EBCHDRu–purge–H$_2$O–purge sequence for thermal ALD of Ru on a Ru(10$\bar{1}$5) substrate, doses: 10 Pa for 2 s then 100 Pa for 10 s, with 5 s purges, PhEt: ethylbenzene, chd: 1,3-cyclohexadiene by a mean-field microkinetic model on RPBE//rev-vdW-DF2 (worse than guessing on published processes) (remark: this model missed its lab check; every site acts as a step edge in the model; the precursor already loosens a ligand as it lands; the model has no sink for the precursor's carbon, so any that stays limits growth; no growth of Ru; that may be false, as this functional puts deposition too far uphill) => net GPC (Ru, 100 °C) 0.00 atoms/nm²